| crystal | space group | case | theory | result | measured |
|---|---|---|---|---|---|
| YRhC2 | Amm2 | -1% uniaxial strain along [010] | DFT (PBEsol) | volume 12.9 Å3/atom | - |
| Pb2Sn2Se2STe | Cm | +1% biaxial strain in the (001) plane | PET-OMat-S (machine-learned potential) | volume 29.8 Å3/atom | - |
| Y4N3 | I4/mmm | - | DFT (PBEsol) | room-temperature resistivity 23.6 micro-ohm cm | - |
| β-WB | Cmcm | +1.2% uniaxial strain along [010] | HISS | DOS within ~0.2 eV of EF 0.312 states/eV per atom; mean Fermi speed 8.025 10⁵ m/s; elastic strain energy 2.125 meV/atom; applied uniaxial stress (σ > 0 for tension) 5.096 GPa | - |
| ZnMnF6 | R-3 | - | DFT (PBEsol) | maximum site-projected spin moment 2.489 Bohr magnetons | - |
| CaScLi2Ga2 | P-3m1 | on the lattice of CaScCu2Ga2 | MACE-MPA-0 (machine-learned potential) | frequency of the lowest Γ-point optical mode (negative values denote imaginary frequencies) 104.5 cm⁻¹ | - |
| Ta3Al | Cmcm | - | DFT (r2SCAN) | electron-phonon coupling strength λ 0.298; electron mean free path at 300 K 5.636 nm | - |
| ordered In2CS0.5Se0.5 | I-4 | - | DFT (PBEsol) | orientationally averaged effective hole mass (harmonic average) 0.128 m_e; modulus of rigidity (Hill average) 36.33 GPa; VRH Young's modulus 95.08 GPa; C11 116.6 GPa; C12 66.12 GPa | - |
| MnHgCl2 | C2/m | - | SOGGA11-X | calculated energy gap 3.46 eV | - |
| Li3AgCl4 | R3m | +2% biaxial strain in the (0001) plane | DFT (r2SCAN) | out-of-plane strain ε⊥ for the (0001) orientation -1.680 % | - |
| Ca2PtP | Amm2 | - | DFT (r2SCAN) | unit cell dimension a 4.323 Å; b lattice parameter 4.326 Å; unit-cell parameter c 9.818 Å; D_calc 5.539 g/cm^3; ⟨dNN⟩ 2.649 Å | - |
| MoP | P-6m2 | - | mBEEF | DOS within ~0.2 eV of EF 0.377 states/eV per atom; mean Fermi speed 6.302 10⁵ m/s; intraband plasma frequency ωp (isotropic average) 5.487 eV; ab-plane unscreened plasma frequency 5.172 eV; c-axis Drude plasma frequency 6.069 eV; ⟨ρλ⟩ (orientational average) 11.40 10⁻¹⁶ Ω m² | - |
| BN (boron nitride) | Fmm2 | -2% biaxial strain in the (010) plane | DFT (r2SCAN) | calculated energy gap 4.03 eV | unstrained BN (phase not stated): band gap 6.0 eV (indirect) |
| ScZrGe | P4/nmm | - | hybrid DFT (HSE06) | calculated energy gap 0.00 eV | - |
| CoIrAg | I4mm | - | DFT (PBEsol) | volume 13.8 Å3/atom | - |
| ZrV3C4 | Pm-3m | - | DFT (r2SCAN) | DOS within ~0.2 eV of EF 0.549 states/eV per atom | - |